Calculated properties

r2SCAN predicts that CaCuGe2O6 in C2/c has an electron mass (at 14° from the normal to the bc plane) of 4.7 m_e, an electron mass (along b) of 5.4 m_e and an electron mass (at 14° from c) of 11 m_e.
r2SCAN predicts that NaCuS2 in Pnnm has an electron mass (along c) of 0.35 m_e, an electron mass (along a) of 2.5 m_e and an electron mass (along b) of 3.6 m_e.